We ran SevenNet-l3i5 (machine-learned potential) on Nb2Au [I4/mcm, No. 140] and found that its formation energy is 0.1 eV/atom.